DFT results

GaMnLa3S7 in No. 173; LDA+U (remark: not the ground state); largest local spin magnetic moment μ_spin 4.426 μ_B
AlGaAg2O4 in No. 82, point defect Zn(Ga), 1 in 4; mTASK; net spin magnetization integrated over the cell 1.002 μ_B; largest local spin magnetic moment μ_spin 0.099 μ_B
(11-20)-oriented InYSe2 surface in No. 160, 6.1 Å film; PBEsol; VBM depth below vacuum 4.4 eV
Pt2Te3 in No. 166, point defect Cd(Pt) (next to 3 Pt and 3 Te), 1 in 16; mBEEF; mean density of states in a window of roughly ±0.4 eV centred on E_F 0.340 states/eV per atom
AlInSrTe4 in No. 125; PBEsol; V/N 34 A^3/atom
Mo4V3 in No. 148, point defect Fe(Mo) (next to 2 Mo and 6 V), 1 in 16; LDA (remark: doubtful: it includes the strain energy of another functional's geometry); substitution energy E_sub 0.1 eV
Ni2ZrSi2 in No. 139; mBEEF; mean density of states in a window of roughly ±0.2 eV centred on E_F 0.535 states/eV per atom
RbCl2F in No. 123; WC; lowest Γ-point phonon frequency excluding acoustic modes (imaginary reported as negative) 50.94 1/cm
AlGa7P4As4 in No. 160, point defect Cd(Ga) (site 2 of 7), 14.3% Cd; vdW-DF; calculated electronic gap between occupied and empty levels 0.000 eV
CuCoF6 in No. 12, point defect Ag(Cu), 1 in 4; vdW-DF-cx (remark: doubtful: the moment doesn't fit the electron count, so bands are partly filled on this k-mesh); net spin magnetization integrated over the cell 13.68 μ_B; largest local spin magnetic moment μ_spin 2.725 μ_B
V2Te3 in No. 12, nanosheet, 1 layer; BEEF-vdW (remark: doubtful: it includes the strain energy of another functional's geometry); ΔH_f -0.2 eV per atom
Au8Al in I4/mmm; PBEsol; mean density of states in a window of roughly ±0.4 eV centred on E_F 0.326 states/eV per atom